{"compound": "ordered Ti₃Ga₁.₅Al₀.₅", "space_group": "P2₁/m, #11", "method": "DFT (r2SCAN)", "per-atom electron population of the occupied Al(3p) states": 2.5, "occupied Al 3p band center relative to the Fermi level [eV]": -2.71}
{"compound": "Ba₈SrPt₄", "space_group": "C2/m, #12", "method": "DFT (r2SCAN)", "per-atom electron population of the occupied Ba(5p) states": 6.0, "occupied Ba 5p band center relative to the Fermi level [eV]": -14.12, "per-atom electron population of the occupied Pt(5d) states": 9.5, "occupied Pt 5d band center relative to the Fermi level [eV]": -2.88}
{"compound": "UO2(OH)2", "space_group": "Cmce", "experiment": "UO2(OH)2 (β, Pbca): refractive index 1.735 (at 589 nm, least principal value)", "method": "r2SCAN+rVV10 shifted to the HSE06 gap", "static refractive index n(0)": 1.94, "optical dielectric constant": 3.77, "refractive index at 589 nm": 1.98, "optical birefringence (λ → ∞)": 0.185, "Δn(589 nm)": 0.175, "Abbe number Vd": 31}
{"compound": "RuAl₁₂", "space_group": "Im3̄, #204", "method": "DFT (r2SCAN)", "volume per atom [Å³ per atom]": 16.0}
{"compound": "Ba₂Rh₃Ge", "space_group": "R3̄m, #166", "method": "DFT (r2SCAN)", "reflectance at 450 nm [%]": 46, "reflectance at 550 nm [%]": 53, "reflectance at 633 nm [%]": 56, "reflectance at 650 nm [%]": 55}
{"compound": "Sr₂SmNbO₆", "space_group": "P2₁/c, #14", "method": "DFT (r2SCAN)", "effective mass of holes at 3° to the bc-plane normal [m_e]": 5.4, "m*h,b [m_e]": 6.6, "valence-band hole effective mass at an angle of 3° to c [m_e]": 6.8}
{"compound": "Rh₃IrPt₄", "space_group": "C2/m, #12", "method": "DFT (r2SCAN)", "L* (CIELAB colour)": 92, "color coordinate a*": 0.00, "CIE 1976 b* coordinate": 3, "CIELAB chroma": 3}
{"compound": "RhPdPt₂", "space_group": "P4/mmm, #123", "method": "DFT (r2SCAN)", "average interband ε₂ between 800 and 2500 nm": 76}